At the DFT-PBEsol level, NaCl-type caesium bromide shows an average high-frequency dielectric constant of 2.652, a long-wavelength index of refraction (isotropic average) of 1.629 and an extraordinary minus ordinary refractive index of 0.000. As measured, CsBr (CsCl type, Pm-3m) has an electronic permittivity of 2.8 (infrared reflectivity oscillator fit). As measured, CsBr (Pm-3m) has a refractive index of 1.67 (infrared optical material).

At the DFT-r2SCAN level, Al2PAs (R3m, no. 160) shows an average high-frequency dielectric constant of 7.745 and a long-wavelength index of refraction (isotropic average) of 2.783.

According to DFT-PBEsol, MgZnCd2Te4 (P-4m2, no. 115) (superlattice with 1/1 periodicity) (remark: doubtful) has an average high-frequency dielectric constant of 8.001 and a long-wavelength index of refraction (isotropic average) of 2.829.

At the DFT-PBEsol level, AlGaPAs (P3m1, no. 156) (superlattice with 3/3 periodicity) (remark: doubtful) shows an average high-frequency dielectric constant of 10.32 and a long-wavelength index of refraction (isotropic average) of 3.213.

According to PBE+D3(BJ), CsNaTe (P4/nmm, no. 129) has an average high-frequency dielectric constant of 4.399 and a long-wavelength index of refraction (isotropic average) of 2.098.

According to DFT-PBEsol, MgCdO2 (P-4m2) (remark: doubtful) has an average high-frequency dielectric constant of 4.581 and a long-wavelength index of refraction (isotropic average) of 2.140.

According to DFT-PBEsol, HfTiO4 (P-421m) (2 + 2 superlattice) has an average high-frequency dielectric constant of 6.154, a long-wavelength index of refraction (isotropic average) of 2.481 and an extraordinary minus ordinary refractive index of 0.142. In experiments on HfTiO4 (orthorhombic, Pbcn), the refractive index is 2.08 (film, at 550 nm, as deposited, XPS Hf:Ti 0.48:0.52).

At the DFT-PBE level, Ba2F2IBr (P4mm, no. 99) (superlattice with 1/1 periodicity) shows an average high-frequency dielectric constant of 3.369, a long-wavelength index of refraction (isotropic average) of 1.835 and an extraordinary minus ordinary refractive index of -0.047.